Calculated properties

MgZnSSe in P3m1, trigonal, lattice parameters set to CdZnSSe values
functional: LDA
m_e*: 0.15 m_e

alpha-PbF2 in Pnma, orthorhombic
functional: LDA
m_e*: 0.88 m_e